DFT results

HfVCo2Si2 (Pmn21) by TPSS (remark: doubtful: it includes the strain energy of another functional's geometry) => enthalpy of mixing ΔH_mix from the Pnma end members HfCoSi and VCoSi 31.42 meV atom⁻¹